According to r2SCAN+rVV10, the reaction O-H* + Ti(OEt)4 → O-Ti(OEt)3* + EtOH (first ligand exchange) on hydroxylated α-Al₂O₃(0001), with 15.3 bridging OH per nm² (simulation cell of area 1.37 nm²) (remark: charges from the smooth valence density) has a q_Bader(reacting Ti) at the TS of 2.27 e. At the r2SCAN+rVV10 level, the etch step CF4(g) → CF3 (on 2 Ti) + F (on 1 Ti) (CF4 breaking its C-F bond) on bare TiN(100) surface (cell area 1.16 nm²) shows a Bader charge of the reacting Ti at the TS of 1.93 e, a Bader charge of the reacting C at the TS of 2.26 e and a Bader charge of the reacting F at the TS of -0.61 e. At the r2SCAN+rVV10 level, the reaction AlMe3 → AlMe2* + Me* (dissociative adsorption) on rutile-TiO₂(110), adsorbate-free (surface supercell of 1.15 nm²) (remark: sensitive to the slab's thickness) shows a net Bader charge of the reacting Ti atom at the saddle point of 2.33 e, a net Bader charge of the reacting O atom at the saddle point of -1.40 e, a net Bader charge of the reacting Al atom at the saddle point of 2.44 e and a net Bader charge of the reacting C atom at the saddle point of -0.75 e.